rutile SnO<sub>2</sub> (P4<sub>2</sub>/mnm, No. 136), In dopant on a Sn site (In<sub>Sn</sub>), charge 0, spin 1/2, about Cs symmetry, nucleus: Sn with 6 O at 2.04 to 2.08 Å, 4.89 Å from the atom with the most spin, mean of 2 alike by DD-PBE0 on HSE06 geometries (remark: the isotropic part lacks core polarization) → isotropic ¹¹⁹Sn hyperfine coupling constant A<sub>iso</sub> 12.7 MHz, ¹¹⁹Sn dipolar hyperfine coupling T (A∥ = a<sub>iso</sub> + 2T) -0.66 MHz